Calculated properties

[PBE] NaCsCl2(11-20) slab [R-3m], 6.7 Å slab: theoretical Eg^dir = 3.969 eV
[revTPSS] AlGa2AsSb2 [Imm2]: theoretical Eg^dir = 0.314 eV
[PBEsol] α-PbF2(001) slab, 11.5 Å slab: theoretical Eg^dir = 4.525 eV; vs experiment: bulk PbF2 (CaF2 type, Fm-3m): band gap 5.0 eV (approximate)
[PBEsol] wurtzite AlN [P63mc], (10-10) surface, 16.2 Å film: theoretical Eg^dir = 2.899 eV; vs experiment: bulk AlN (hexagonal, P63mc): band gap 6.3 eV